Computed values

Si, Cᵢ, charge +1, spin 1/2, about C2v symmetry, nucleus: Si with 4 Si at 2.34 to 2.36 Å, 6.77 Å from the atom with the most spin, mean of 4 alike / DD-PBE0 on HSE06 geometries (remark: the isotropic part lacks core polarization) / isotropic HFCC of ²⁹Si -3.82 MHz / anisotropic part b of the silicon-29 hyperfine interaction (where A∥ = a + 2b) -0.18 MHz